{"compound": "monoclinic KO7P2Y", "space_group": "P2_1/c, #14", "method": "r²SCAN", "out-of-plane hole effective mass (⊥ ab) [m0]": 3.0, "m_h* along b [m0]": 7.0, "effective hole mass parallel to a [m0]": 13}
{"compound": "Cs2K2IrO4", "space_group": "C2/m", "method": "r²SCAN", "effective mass of holes in a direction inclined at 13° to [101] [m0]": 32}
{"compound": "MnTeO3", "space_group": "Pnma", "method": "r2SCAN+U", "m_h* along b [m0]": 2.2, "effective hole mass parallel to a [m0]": 2.7, "m_h* along c [m0]": 3.4}
{"compound": "trigonal Co2F9K3Tl", "space_group": "P-3m1, #164", "method": "r2SCAN+U", "effective hole mass parallel to the ab plane [m0]": 7.2}